Calculated properties

## K2YScTe4 [P2/m]
r2SCAN results
formation energy: -1.58 eV/atom

## RbSrCaO6I [R3]
r2SCAN results
formation energy: -1.89 eV/atom